- GaInS2 in R3m, nanosheet, 1-layer-thick film: PBE+D3(BJ) cleaving energy 0.30 J/m2
- SnCdS2 in R3m, nanosheet, 1-layer-thick film: PBE+D3(BJ) cleaving energy 0.35 J/m2
- gallium selenide in P-6m2, nanosheet, 3-layer slab: PET-OMAD-S+D3(BJ) (machine-learned potential) cleaving energy 0.51 J/m2
- TiZrSe2Te2 in Pm, nanosheet, 2-layer slab: LDA cleaving energy 0.35 J/m2